DFT results

compound	symmetry	case	functional	remark	result	measured
MgCd2SSe2	Imm2	(1 0 0) facet, 12.6 Å film	HLE17	-	conduction band minimum below the vacuum level 4.79 eV	-
USiO4	I4_1/a	-	r2SCAN	-	largest local spin magnetic moment μ_spin 1.986 μ_B	-
Mg2Cd2S3Se	Cm	-	PBEsol	-	electron effective mass m* 0.18 m_e	-
Nb3B2	P4/mbm	-	r2SCAN	-	cell length a 6.207 Å; unit cell dimension c 3.294 Å	a = 6.185, c = 3.281 Å (U3Si2 type)
Mg2Cd4S3Se3	P3m1	neutral O interstitial, 36-atom cell	MVS	-	computed largest eigenvalue gap in the neighborhood of the Fermi level 2.166 eV; computed energy gap between occupied and unoccupied states 2.166 eV	-
ordered TlCl0.6Br0.4	C2/m	-	HSE06	-	computed largest eigenvalue gap in the neighborhood of the Fermi level 3.105 eV; computed energy gap between occupied and unoccupied states 3.105 eV	-
scheelite-type BaWO4	-	Ca on the Ba site, 1 in 4	PBEsol	-	ΔE_sub 0.52 eV	-
SnGe4Se4Te	R3m	-	HISS	-	electron effective mass m* 0.21 m_e	-
NiPdTl12	I4/mmm	-	HSE06	-	computed VBM–CBM gap 0.00 eV	-
PdV2Te6	-	two-dimensional crystal	r2SCAN	-	workfunction 4.96 eV	-
Zr2PtGe	-	(010) slab, about 8 Å thick (on the ordered crystal's own axes), with Ag for the outermost Pt	PBEsol	-	average nearest-neighbor distance ⟨d_NN⟩ 2.656 Å; vertical height h between the lowest and highest atoms 6.195 Å; substituent–host NN distance in the slab 2.830 Å	-
scheelite LuNbO4	-	(0 0 1) facet, 5.4 Å film	PBEsol+DMFT	-	largest persistent d-electron local moment in the paramagnet 0.057 μ_B; largest equal-time local magnetic moment of any d shell 1.391 μ_B	-
LaRu2AlO6	Pmn2_1	Y on the La site, 1 in 4	r2SCAN	-	mean density of states in a window of roughly ±0.4 eV centred on E_F 0.579 states/eV per atom	-
Ni3Ga7	Im-3m	neutral Ni vacancy, 40-atom cell, Ga-rich	PBEsol	-	formation enthalpy 0.33 eV	-
KLi2F3	I4/mmm	neutral Li monovacancy, 54-atom cell, from the pure elements	PBEsol	-	formation enthalpy 6.31 eV	-
La2AgSi3	P-6m2	(11-20) facet, 4.2 Å film	LDA	-	mean density of states in a window of roughly ±0.2 eV centred on E_F 0.557 states/eV per atom	-
AgInBi	F-43m	(110) surface, 4.8 Å film	HSE03	-	computed VBM–CBM gap 0.00 eV	-
Mg5Sn2	C2/c	neutral Mg monovacancy (11-fold site), 28-atom cell, Mg-rich	r2SCAN	-	formation enthalpy 0.18 eV	-
tetragonal AgGaS2	-	Ru on the Ga site, 1 in 10	PBEsol	-	computed energy gap between occupied and unoccupied states 0.000 eV	-
Zn3In2Se6	R3	-	PBEsol	-	single-crystal elastic constant C44 17.11 GPa; polycrystalline Poisson's ratio ν (Hill average) 0.286; isotropic aggregate V_P 3.624 km s⁻¹; v_t (polycrystal) 1.984 km s⁻¹; Debye temperature from elastic constants 225.5 K	-
La4N2O	R-3m	(11-20) facet, 9.1 Å film	PBEsol	-	mean density of states in a window of roughly ±0.2 eV centred on E_F 0.606 states/eV per atom	-
InGaSSe	Pmn2_1	(1 1 0) facet, 11.8 Å film	SCAN+rVV10	doubtful: it includes the strain energy of another functional's geometry	surface energy σ 0.45 J/m2	-
Pb3S2Te	C2/m	-	r2SCAN	-	atomic volume 29.4 Å3/atom	-
Co3CuO	Pm-3m	-	r2SCAN	-	net spin moment 0.85 μB per atom	-